First-principles data

4H-BaMnO₃ (P6₃/mmc, No. 194) was studied in r²SCAN+U, where its Gibbs free energy of OH adsorption equals 1.23 eV, its ΔG_O* − ΔG_OH* equals 2.21 eV and its unsigned offset of the step free energy ΔG(OH → O) from 1.6 eV equals 0.61 eV. Sr3Fe2(SeO3)6 (R-3c) was studied in r²SCAN+U, where its Gibbs free energy of OH adsorption equals 1.82 eV, its oxygen evolution overpotential η equals 1.06 V, its ΔG_O* − ΔG_OH* equals 2.29 eV and its unsigned offset of the step free energy ΔG(OH → O) from 1.6 eV equals 0.69 eV. ScVO3 (Ibca) was studied in DFT (r2SCAN), where its Gibbs free energy of OH adsorption equals 0.25 eV. Within r²SCAN+U, Mn2GeO4 (Pnma) is found to have a Gibbs free energy of OH adsorption of 0.53 eV, an oxygen evolution overpotential η of 0.60 V, a ΔG_O* − ΔG_OH* of 1.39 eV and an unsigned offset of the step free energy ΔG(OH → O) from 1.6 eV of 0.21 eV. Within r²SCAN+U, monoclinic NdVO₃ (P2₁/m, No. 11) is found to have a Gibbs free energy of OH adsorption of -0.87 eV, an oxygen evolution overpotential η of 1.66 V, a ΔG_O* − ΔG_OH* of 0.21 eV and an unsigned offset of the step free energy ΔG(OH → O) from 1.6 eV of 1.39 eV. beta-BiFeO3 (Pnma) was studied in r²SCAN+U, where its Gibbs free energy of OH adsorption equals 0.98 eV, its oxygen evolution overpotential η equals 0.92 V and its ΔG_O* − ΔG_OH* equals 2.07 eV. tetragonal KLiSmTaO₅ (P4/nmm, No. 129) was studied in DFT (r2SCAN), where its Gibbs free energy of OH adsorption equals 1.48 eV, its oxygen evolution overpotential η equals 0.99 V, its ΔG_O* − ΔG_OH* equals 2.22 eV and its unsigned offset of the step free energy ΔG(OH → O) from 1.6 eV equals 0.62 eV. triclinic Fe₈O₉ (P-1, No. 2) was studied in r²SCAN+U, where its Gibbs free energy of OH adsorption equals 0.45 eV, its oxygen evolution overpotential η equals 0.78 V, its ΔG_O* − ΔG_OH* equals 2.01 eV and its unsigned offset of the step free energy ΔG(OH → O) from 1.6 eV equals 0.41 eV. Within r²SCAN+U, triclinic ZnNi₉O₁₀ (P-1, No. 2) is found to have a Gibbs free energy of OH adsorption of 1.96 eV, an oxygen evolution overpotential η of 0.74 V, a ΔG_O* − ΔG_OH* of 1.97 eV and an unsigned offset of the step free energy ΔG(OH → O) from 1.6 eV of 0.37 eV. Within r²SCAN+U, tetragonal Sr₂CoSi₂O₇ (P-42₁m, No. 113) is found to have a Gibbs free energy of OH adsorption of 0.82 eV, an oxygen evolution overpotential η of 0.55 V, a ΔG_O* − ΔG_OH* of 1.78 eV and an unsigned offset of the step free energy ΔG(OH → O) from 1.6 eV of 0.18 eV. monoclinic Ti₃V₅O₁₆ (Cm, No. 8) was studied in r²SCAN+U, where its Gibbs free energy of OH adsorption equals -0.51 eV, its oxygen evolution overpotential η equals 0.85 V, its ΔG_O* − ΔG_OH* equals 1.42 eV and its unsigned offset of the step free energy ΔG(OH → O) from 1.6 eV equals 0.18 eV. Within r²SCAN+U, perovskite ErVO₃ is found to have a Gibbs free energy of OH adsorption of -0.87 eV, an oxygen evolution overpotential η of 1.69 V, a ΔG_O* − ΔG_OH* of 0.25 eV and an unsigned offset of the step free energy ΔG(OH → O) from 1.6 eV of 1.35 eV. Within r²SCAN+U, tetragonal NiSb₂O₆ (P4₂/mnm, No. 136) is found to have a Gibbs free energy of OH adsorption of 2.22 eV, an oxygen evolution overpotential η of 0.99 V and a ΔG_O* − ΔG_OH* of 2.18 eV. orthorhombic MgVO₃ (Cmcm, No. 63) was studied in r²SCAN+U, where its Gibbs free energy of OH adsorption equals -0.07 eV, its oxygen evolution overpotential η equals 1.35 V, its ΔG_O* − ΔG_OH* equals 0.83 eV and its unsigned offset of the step free energy ΔG(OH → O) from 1.6 eV equals 0.77 eV. Within r²SCAN+U, Mn5O8 (C2/m) is found to have a Gibbs free energy of OH adsorption of 1.25 eV, an oxygen evolution overpotential η of 0.93 V, a ΔG_O* − ΔG_OH* of 2.16 eV and an unsigned offset of the step free energy ΔG(OH → O) from 1.6 eV of 0.56 eV. Within DFT (r2SCAN), monoclinic BaTi₂O₅ (C2, No. 5) is found to have a Gibbs free energy of OH adsorption of 2.10 eV, an oxygen evolution overpotential η of 0.94 V, a ΔG_O* − ΔG_OH* of 2.17 eV and an unsigned offset of the step free energy ΔG(OH → O) from 1.6 eV of 0.57 eV. Within DFT (r2SCAN), Fe2WO6 (Pbcn) is found to have a Gibbs free energy of OH adsorption of 1.29 eV, an oxygen evolution overpotential η of 0.54 V, a ΔG_O* − ΔG_OH* of 1.77 eV and an unsigned offset of the step free energy ΔG(OH → O) from 1.6 eV of 0.17 eV. orthorhombic TaNbO₅ (Pnma, No. 62) was studied in DFT (r2SCAN), where its Gibbs free energy of OH adsorption equals 2.17 eV, its oxygen evolution overpotential η equals 1.17 V, its ΔG_O* − ΔG_OH* equals 2.40 eV and its unsigned offset of the step free energy ΔG(OH → O) from 1.6 eV equals 0.80 eV. orthorhombic LiMn₄O₈ (P2₁2₁2₁, No. 19) was studied in r²SCAN+U, where its Gibbs free energy of OH adsorption equals 0.91 eV, its oxygen evolution overpotential η equals 0.86 V, its ΔG_O* − ΔG_OH* equals 2.09 eV and its unsigned offset of the step free energy ΔG(OH → O) from 1.6 eV equals 0.49 eV. Within r²SCAN+U, CoTi2O5 (Cmcm) is found to have a Gibbs free energy of OH adsorption of 2.04 eV, an oxygen evolution overpotential η of 0.81 V and a ΔG_O* − ΔG_OH* of 1.99 eV. Within DFT (r2SCAN), monoclinic Ag₂ZnSiO₄ (Pc, No. 7) is found to have a Gibbs free energy of OH adsorption of 1.32 eV, an oxygen evolution overpotential η of 1.24 V, a ΔG_O* − ΔG_OH* of 2.47 eV and an unsigned offset of the step free energy ΔG(OH → O) from 1.6 eV of 0.87 eV. monoclinic Sr₂FeAl₃O₈ (P2₁, No. 4) was studied in r²SCAN+U, where its Gibbs free energy of OH adsorption equals 0.88 eV. Within r²SCAN+U, NiTeO3 (Pnma) is found to have a Gibbs free energy of OH adsorption of 1.48 eV. Within r²SCAN+U, UV2O6 (P-1) is found to have a Gibbs free energy of OH adsorption of 0.27 eV.